Compound  Case  Method  Remark  Overall reaction energy per atom removed [eV]
F-terminated α-Al$_2$O$_3$(0001) (10.2 F/nm²)  reaction Al* + 3 F* + 2 Al(CH3)3(g) → Al vacancy + 3 AlF(CH3)2(g) at a top Al atom (originally bonded to 3 F and 3 O), 1.37 nm² cell of a rebuilt version of the surface  ωB97M-V//r2SCAN+rVV10  r2SCAN+rVV10 missed its lab check on which materials etch; the starting site has a lower form; the surface has many rebuilt forms, and lower ones may exist  4.02